First-principles data

When Nb2Mo3Si (Cmmm) is calculated with TPSS (remark: doubtful: it includes the strain energy of another functional's geometry), the ΔE_mix vs. Cmmm Nb5Si and Cmmm Mo5Si is -43.23 meV/atom.